Simulation summary

formula, symmetry, system, functional, remark, result
Ag1 Hf1 O5 V1, "C2/c, no. 15", mobile electrons, HSE06 with spin–orbit coupling, -, Seebeck coefficient at 600 K (doping 1e+18 per cm³) -698 μV/K; Seebeck coefficient at 600 K (doping 1e+19 per cm³) -500 μV/K; Seebeck coefficient at 600 K (doping 1e+20 per cm³) -307 μV/K; Seebeck coefficient at 600 K (doping 1e+21 per cm³) -134 μV/K
Hg2 Mg1 S1 Se2, "Cmc21, no. 36", holes in the valence band, r2SCAN with spin–orbit coupling, "The undoped crystal's own electrons and holes change the coefficient by 10 μV/K or more up to 10¹⁸ per cm³ at 900 K, and the second set's often at heavier doping and lower temperature too. Those values hang on the gap, and on giving electrons and holes the same relaxation time. r2SCAN usually makes a gap too narrow. HSE06 gives these bands a gap of 1.21 eV", Seebeck coefficient at 600 K (doping 1e+18 per cm³) 627 μV/K; Seebeck coefficient at 600 K (doping 1e+19 per cm³) 432 μV/K; Seebeck coefficient at 600 K (doping 1e+20 per cm³) 247 μV/K; Seebeck coefficient at 600 K (doping 1e+21 per cm³) 107 μV/K
La2 O7 Zr2, "Fd-3m, no. 227", mobile electrons, HSE06 with spin–orbit coupling, -, Seebeck coefficient at 600 K (doping 1e+18 per cm³) -578 μV/K; Seebeck coefficient at 600 K (doping 1e+19 per cm³) -381 μV/K; Seebeck coefficient at 600 K (doping 1e+20 per cm³) -196 μV/K; Seebeck coefficient at 600 K (doping 1e+21 per cm³) -71 μV/K
monoclinic InSe, "C2/m, no. 12", holes in the valence band, r2SCAN with spin–orbit coupling, -, Seebeck coefficient at 600 K (doping 1e+18 per cm³) 550 μV/K; Seebeck coefficient at 600 K (doping 1e+19 per cm³) 354 μV/K; Seebeck coefficient at 600 K (doping 1e+20 per cm³) 178 μV/K; Seebeck coefficient at 600 K (doping 1e+21 per cm³) 71 μV/K
C1 N2 Zn1, "R-3m, no. 166", mobile electrons, HSE06 with spin–orbit coupling, -, Seebeck coefficient at 600 K (doping 1e+18 per cm³) -626 μV/K; Seebeck coefficient at 600 K (doping 1e+19 per cm³) -428 μV/K; Seebeck coefficient at 600 K (doping 1e+20 per cm³) -235 μV/K; Seebeck coefficient at 600 K (doping 1e+21 per cm³) -81 μV/K
Ba3Bi2Te2S4, R-3m, electrons, HSE06 with spin–orbit coupling, -, Seebeck coefficient at 600 K (doping 1e+18 per cm³) -286 μV/K; Seebeck coefficient at 600 K (doping 1e+19 per cm³) -171 μV/K; Seebeck coefficient at 600 K (doping 1e+20 per cm³) -57 μV/K
Ba1 Ca2 Mo2 O12 Sr3, "R3m, no. 160", mobile electrons, r2SCAN with spin–orbit coupling, -, Seebeck coefficient at 600 K (doping 1e+18 per cm³) -712 μV/K; Seebeck coefficient at 600 K (doping 1e+19 per cm³) -514 μV/K; Seebeck coefficient at 600 K (doping 1e+20 per cm³) -318 μV/K; Seebeck coefficient at 600 K (doping 1e+21 per cm³) -134 μV/K
K1 Sm1 Te2, "R-3m, no. 166", holes in the valence band, r2SCAN with spin–orbit coupling, -, Seebeck coefficient at 600 K (doping 1e+18 per cm³) 500 μV/K; Seebeck coefficient at 600 K (doping 1e+19 per cm³) 306 μV/K; Seebeck coefficient at 600 K (doping 1e+20 per cm³) 140 μV/K; Seebeck coefficient at 600 K (doping 1e+21 per cm³) 51 μV/K
stannite Cu2CdGeSe4, I-42m, electrons, r2SCAN with spin–orbit coupling, "The undoped crystal's own electrons and holes change the coefficient by 10 μV/K or more up to 10¹⁸ per cm³ at 600 K and up to 10¹⁹ at 900 K, and the second set's often at heavier doping and lower temperature too. Those values hang on the gap, and on giving electrons and holes the same relaxation time. r2SCAN usually makes a gap too narrow. HSE06 gives these bands a gap of 0.82 eV", Seebeck coefficient at 600 K (doping 1e+18 per cm³) -105 μV/K; Seebeck coefficient at 600 K (doping 1e+19 per cm³) -101 μV/K; Seebeck coefficient at 600 K (doping 1e+20 per cm³) -82 μV/K
Au2 S3 Sn1, "Cmc21, no. 36", mobile electrons, r2SCAN with spin–orbit coupling, -, Seebeck coefficient at 600 K (doping 1e+18 per cm³) -634 μV/K; Seebeck coefficient at 600 K (doping 1e+19 per cm³) -437 μV/K; Seebeck coefficient at 600 K (doping 1e+20 per cm³) -246 μV/K; Seebeck coefficient at 600 K (doping 1e+21 per cm³) -83 μV/K
Cs2 F6 Pt1, "P-3m1, no. 164", mobile electrons, HSE06 with spin–orbit coupling, "The electrons are so heavy that they may hop rather than move in bands, which the calculation assumes", Seebeck coefficient at 600 K (doping 1e+18 per cm³) -802 μV/K; Seebeck coefficient at 600 K (doping 1e+19 per cm³) -604 μV/K; Seebeck coefficient at 600 K (doping 1e+20 per cm³) -405 μV/K; Seebeck coefficient at 600 K (doping 1e+21 per cm³) -207 μV/K
Hf1 O4 Si1, "I41/amd, no. 141", mobile electrons, HSE06 with spin–orbit coupling, -, Seebeck coefficient at 600 K (doping 1e+18 per cm³) -819 μV/K; Seebeck coefficient at 600 K (doping 1e+19 per cm³) -620 μV/K; Seebeck coefficient at 600 K (doping 1e+20 per cm³) -422 μV/K; Seebeck coefficient at 600 K (doping 1e+21 per cm³) -222 μV/K